Computed values

Calculations on Na2 Sn1 Sr1 Te4 [I-42m, #121] with PET-MAD-S 1.6 (machine-learned potential) yield an enthalpy of formation of -1.03 eV atom⁻¹.
Calculations on Al1 Au1 [P-6m2, #187] with rev-vdW-DF2 yield a mean atomic volume of 18.8 Å3/atom.
Calculations on ordered Ba0.2Sr0.2Ca0.6O [Cm, #8] with r2SCAN+D3(BJ) yield a mean clamped-ion dielectric constant of 3.649 and a n_∞ (orientational average) of 1.910.
Calculations on As1 Pt5 Y1 [P4/mmm, #123] with DFT (r2SCAN) yield a lattice parameter a of 4.077 angstrom, a unit cell dimension c of 7.168 angstrom, a mass per unit volume of 15.88 g/cm3 and an average nearest-neighbor distance of 2.635 angstrom.
With hybrid DFT (HSE06), we obtain for Au2 Pt1 [C2/m, #12] (-2.4% uniaxial strain along [100]) a mean atomic volume of 16.7 Å3/atom.
Calculations on Au1 Bi3 Co1 [P21/m, #11] with PET-OMat-S (machine-learned potential) yield a mean atomic volume of 25.4 Å3/atom.
With mBEEF, we obtain for Al1 Mg1 Pt2 [P4/mmm, #123] a mean atomic volume of 14.6 Å3/atom.
With TM, we obtain for In4GaSb5 [R3m] (remark: doubtful: the cell isn't fully relaxed) a near-Fermi-level density of states (DOS, window half-width ≈ 0.2 eV) of 0.037 states/eV per atom.
Calculations on ordered LiCl0.5Br0.5 [P-4m2, #115] with DFT (r2SCAN) yield a mean atomic volume of 22.6 Å3/atom.
With r2SCAN+SOC, we obtain for Pt2Pd3Li [P4/mmm] a near-Fermi-level density of states (DOS, window half-width ≈ 0.4 eV) of 1.054 states/eV per atom.
As measured, unstrained Bi2Se3 (R-3m) has a = 4.138 Å and a density of 7.51 g/cm³ (298 K). Calculations on rhombohedral Bi2Se3 [R-3m] (-1.5% uniaxial strain along [0001]) with r2SCAN+D3(BJ) yield a lattice parameter a of 4.154 angstrom, a unit cell dimension c of 28.83 angstrom, a mass per unit volume of 7.570 g/cm3, an average nearest-neighbor distance of 2.895 angstrom, a minimum first-shell coordination distance d_min of Bi of 2.851 angstrom and a maximum distance from Bi to its first-shell neighbors of 3.072 angstrom.
With DFT-PBEsol, we obtain for Al2 Ir1 Ru3 Ti2 [P4/mmm, #123] (remark: without LO-TO splitting) a top zone-centre optical mode of 415 cm⁻¹.
Calculations on C2 Si1 Zr1 [P63mc, #186] with PET-OMAD-S (machine-learned potential) yield an incompressibility of 158 GPa.
With DFT (LDA), we obtain for Bi2 O2 Se1 [I4/mmm, #139] a calculated bandgap energy of 0.31 eV.
With DFT (r2SCAN), we obtain for Mo1 Rh1 [P4/mmm, #123] (remark: without LO-TO splitting) a top zone-centre optical mode of 189 cm⁻¹.
Calculations on S8 Ta1 V2 W1 [Pmm2, #25] (+1.6% biaxial strain in the (010) plane) with rVV10 yield a magnetization M of 0.15 μB/atom.
Calculations on TiCo5 [Cmmm] with DFT (r2SCAN) (remark: doubtful) yield a mean atomic volume of 11.4 Å3/atom.
Calculations on HfZr3S2Se4Te2 [Cm] with r2SCAN+D3(BJ) yield a mass per unit volume of 5.647 g/cm3, an average nearest-neighbor distance of 2.645 angstrom, a lattice parameter a of 12.82 angstrom, a lattice constant b of 7.599 angstrom, a unit cell dimension c of 9.107 angstrom and a lattice parameter β (conventional cell) of 133.9 deg.
Calculations on Pd2 Sb1 Sc1 [I4/mmm, #139] with DFT-PBEsol yield a near-Fermi-level density of states (DOS, window half-width ≈ 0.2 eV) of 0.223 states/eV per atom, an average band velocity magnitude at E_F of 3.425 10⁵ m/s, a shear modulus (VRH average) of 27.50 GPa, a Hill-averaged Young's modulus of 77.28 GPa, a stiffness matrix element C11 of 181.9 GPa and a stiffness matrix element C12 of 92.56 GPa.
With PBE0+SOC, we obtain for Bi2 O8 Sr1 Zr1 [C2/m, #12] a mean atomic volume of 14.3 Å3/atom.
With PET-OMat-S (machine-learned potential), we obtain for Au1 Ga3 Mg2 [Pmm2, #25] (remark: doubtful: it relaxed to a cell whose proportions differ from the given one's by over 8%) an incompressibility of 59 GPa.
With DFT (r2SCAN), we obtain for Mo2GaC [P-6m2] a phonon-limited in-plane resistivity ρ_ab at 300 K of 24.11 μΩ cm, a phonon contribution to the c-axis resistivity at 300 K of 62.05 μΩ cm, an electron-phonon interaction constant lambda of 0.614 and an electronic MFP λ_e (T = 300 K) of 4.280 nm.
Calculations on Al1 Hg1 Sc2 [Fm-3m, #225] (on the lattice of Sc2AlIn) with hybrid DFT (HSE06) yield a calculated bandgap energy of 0.00 eV.
With hybrid DFT (HSE06), we obtain for Pb2 S2 Se3 Sn3 [Imm2, #44] an enthalpy of formation of -0.46 eV atom⁻¹.